Calculated properties

compound; space group; system; functional; remark; result
Cu2CdO4; I41/a; Al substituting for Cd, 1 in 4; DFT-PBEsol; -; substitution energy -3.4 eV
Al6P5Sb; C2; -; DFT-HSE06; doubtful; hole mass (harmonic mean over directions) 0.338 m_e
ZrCo2Al; Fm-3m; (110) surface, 10.6 Å film; DFT-HSE06; -; calculated band gap 0.0 eV
Rb3NiO2; -; (100) film, about 9 Å thick, with Cs for the outermost Rb; MS-B86bl; -; calculated band gap 0.1 eV
Cu2La2O5; Pbam, No. 55; -; HSE12s; -; density of states within about 0.4 eV of the Fermi level 0.181 states/eV per atom
Sb2Ge2O7; C2/m, No. 12; -; revTPSS; doubtful: it includes the strain energy of another functional's geometry; formation energy -1.4 eV per atom
Sn3CuAu2; Cmcm, No. 63; Pt at the Au position, 12.5% Pt doping; r2SCAN+SOC; -; density of states within about 0.4 eV of the Fermi level 0.352 states/eV per atom
AlGa2Pd2; -; (10-10) surface slab, around 11 Å in thickness, indices relative to the ordered structure's axes, outermost Ga exchanged for Zn; HSEsol; -; density of states within about 0.2 eV of the Fermi level 0.350 states/eV per atom
Y2SiSe; R-3m; -; DFT-HSE06; -; calculated band gap 0.0 eV
NiAu2Sb6; P-31m; -; DFT-r2SCAN; -; formation energy 0.0 eV per atom
trinickel aluminide (100); Pmmn, No. 59; t_film = 4.0 Å; MS-PBEl; -; density of states within about 0.2 eV of the Fermi level 1.497 states/eV per atom
BaLa2SnO6; P21/c; (001) surface, 8.7 Å film; HISS; -; electron affinity 0.8 eV